Computed values

crystal  system  functional  remark  shortest bond length between an N atom of the adsorbate and an Ti atom of the surface [Å]
Hf(NEtMe)4 adsorbed on TiN(111), with a full layer of O in the places of the next N  molecular adsorbate, areal density 0.68 nm⁻²  rev-vdW-DF2  an idealized termination; a bond of the surface opens  2.06